DFT results

Task: estimate the r2SCAN result for tetragonal MgPt₂Au (space group P4/mmm).
Answer: density of states at the Fermi level 0.58 per eV per atom

Q: What does r2SCAN give for rhombohedral YRh₂IrGa₄ (space group R-3m)?
A: The volume per atom is 16.4 A^3/atom.

Q: What does r2SCAN+rVV10 give for La8P3OSe4 (space group R-3m)?
A: The density of states at the Fermi level is 0.38 per eV per atom.

Task: estimate the r2SCAN result for tetragonal Nb₂CuGa (space group P4/mmm).
Answer: volume per atom 15.6 A^3/atom